## monolayer WS2 on monolayer MoS2 in the antiparallel AbA CbC configuration, sites lettered from the bottom, anions in capitals, strained to a common lattice, in an applied vertical field D/ε0, positive upward, atoms held fixed, steps are vacuum above minus below, without the applied field's own drop
DFT (LDA) results
remark: not checked against measurements
potential step at an applied field of -2 V/nm: -2033.8 mV
potential step at an applied field of -1 V/nm: -997.9 mV
potential step at an applied field of -0.4 V/nm: -376.4 mV
potential step at an applied field of 0 V/nm: 37.9 mV
potential step at an applied field of 0.4 V/nm: 452.1 mV
potential step at an applied field of 1 V/nm: 1073.8 mV

## 3L-MoS2 with AbA/CaC/AbA stacking order, notation starts at the bottom, capitals mark anions, subject to a perpendicular field D/ε0, positive when directed upward, structure kept fixed, step is the potential change from the lower vacuum to the upper, net of the bare applied-field drop
DFT (LDA) results
remark: not checked against measurements
potential step at an applied field of -2 V/nm: -3120.1 mV
potential step at an applied field of -1 V/nm: -1560.1 mV
potential step at an applied field of -0.4 V/nm: -624.1 mV
potential step at an applied field of 0 V/nm: 0.0 mV
potential step at an applied field of 0.4 V/nm: 624.1 mV
potential step at an applied field of 1 V/nm: 1560.1 mV

## R-type BN homobilayer with Ab Bc stacking, notation starts at the bottom, capitals mark anions, subject to a perpendicular field D/ε0, positive when directed upward, structure kept fixed, step is the potential change from the lower vacuum to the upper, net of the bare applied-field drop
rev-vdW-DF2 results
remark: not checked against measurements
potential step at an applied field of -2 V/nm: -705.2 mV
potential step at an applied field of -1 V/nm: -285.9 mV
potential step at an applied field of -0.4 V/nm: -34.4 mV
potential step at an applied field of 0 V/nm: 133.5 mV
potential step at an applied field of 0.4 V/nm: 301.3 mV
potential step at an applied field of 1 V/nm: 553.1 mV

## 4-layer stack of InSe in AbbA BccB CaaC AbbA stacking, notation starts at the bottom, capitals mark anions, subject to a perpendicular field D/ε0, positive when directed upward, structure kept fixed, step is the potential change from the lower vacuum to the upper, net of the bare applied-field drop
r²SCAN+rVV10 results
remark: not checked against measurements
potential step at an applied field of -2 V/nm: -5779.0 mV
potential step at an applied field of -1 V/nm: -2891.4 mV
potential step at an applied field of -0.4 V/nm: -1156.9 mV
potential step at an applied field of 0 V/nm: -1.8 mV
potential step at an applied field of 0.4 V/nm: 1153.3 mV
potential step at an applied field of 1 V/nm: 2887.3 mV

## a 3-layer stack of WSe2 in AbA CaC AbA stacking, sites lettered from the bottom, anions in capitals, in an applied vertical field D/ε0, positive upward, atoms held fixed, steps are vacuum above minus below, without the applied field's own drop
HSE06 on r²SCAN+rVV10 geometries results
remark: not checked against measurements
potential step at an applied field of -2 V/nm: -3300.7 mV
potential step at an applied field of 0 V/nm: 0.0 mV
potential step at an applied field of 2 V/nm: 3300.7 mV